Calculated properties

r2SCAN+D3(BJ) predicts that SnZrSSe3 (Pm) has a mean Zr-site bond distance (CN = 6) of 2.669 Å.

rSCAN predicts that O2Ti(B) (remark: doubtful: it includes the strain energy of another functional's geometry) has an E − E(Pbca) of 0.870 meV per atom.